Simulation summary

## MgCdSeTe (R3m), (11-20) surface, 6.6 Å film
r2SCAN meta-GGA results
ionisation energy: 5.79 eV

## PtCo$_5$Mn$_6$(001) (Immm, No. 71), 12.1 Å thick film
HSE06 hybrid DFT results
theoretical band gap: 0.00 eV